When SrGe3SiO9 in P321 is calculated with HSE06, the magnetic moment per atom is 0.00 μ_B/atom.
We ran r2SCAN on MgAuScO₃ in R3m, rhombohedral and found that its magnetic moment per atom is 0.00 μ_B/atom.
When W₁₆Mo₁₅Ga in Immm, orthorhombic is calculated with r2SCAN, the magnetic moment per atom is 0.00 μ_B/atom.
When CrCo2 in P63/mmc is calculated with r2SCAN, the magnetic moment per atom is 0.76 μ_B/atom.
When Ba5LaZn2Ta4O18 in P3 is calculated with r2SCAN (remark: the magnetic order is undecided), the magnetic moment per atom is 0.03 μ_B/atom.
We ran r2SCAN on Cu4Al3 in R-3 and found that its magnetic moment per atom is 0.00 μ_B/atom.
We ran r2SCAN on LaBi₂O₄Cl in P4/mmm, tetragonal and found that its magnetic moment per atom is 0.00 μ_B/atom.
We ran r2SCAN+rVV10 on AgBiS2 in C2/c and found that its magnetic moment per atom is 0.00 μ_B/atom.
When Be3ScN3 in P63/mmc is calculated with r2SCAN, the magnetic moment per atom is 0.00 μ_B/atom.
We ran r2SCAN on Ti2O in P42/mnm and found that its magnetic moment per atom is 0.00 μ_B/atom.
When Pd₅Ge₄ in R3̄, rhombohedral is calculated with r2SCAN, the magnetic moment per atom is 0.00 μ_B/atom.
We ran r2SCAN+rVV10 on YAcS₃ in Pnma, orthorhombic and found that its magnetic moment per atom is 0.00 μ_B/atom.
We ran r2SCAN+U on WO₃ in P4₁2₁2, tetragonal and found that its magnetic moment per atom is 0.00 μ_B/atom.
We ran r2SCAN on Sr₃Sc₂O₆ in I4/mmm, tetragonal and found that its magnetic moment per atom is 0.00 μ_B/atom.
We ran r2SCAN on Sc₂Os₃Ga in P6₃/mmc, hexagonal (remark: the magnetic order is undecided) and found that its magnetic moment per atom is 0.13 μ_B/atom.
We ran r2SCANh on Ga₁₆AlSn₇O₃₉F in Pm, monoclinic and found that its magnetic moment per atom is 0.00 μ_B/atom.
When ZrTaN₂ in P6₃/mmc, hexagonal is calculated with r2SCAN, the magnetic moment per atom is 0.00 μ_B/atom.
We ran r2SCAN+U on Nb₇V₈AsO₃₂ in P1, triclinic (remark: the magnetic order is undecided) and found that its magnetic moment per atom is 0.08 μ_B/atom.
When NaCaSnON in R3m is calculated with r2SCAN+rVV10, the magnetic moment per atom is 0.00 μ_B/atom.
We ran r2SCAN on ScTiN2 in R-3m and found that its magnetic moment per atom is 0.00 μ_B/atom.
We ran r2SCAN on Na₂BaO₂ in P3̄m1, trigonal and found that its magnetic moment per atom is 0.00 μ_B/atom.
We ran r2SCAN+rVV10 on half-Heusler HfPdSn in F-43m and found that its magnetic moment per atom is 0.00 μ_B/atom.
We ran r2SCAN on Nb4Mo4PdHg3 in C2/m and found that its magnetic moment per atom is 0.00 μ_B/atom.
When CsNaMnAs₂O₆ in P2₁/c, monoclinic is calculated with r2SCAN+U, the magnetic moment per atom is 0.00 μ_B/atom.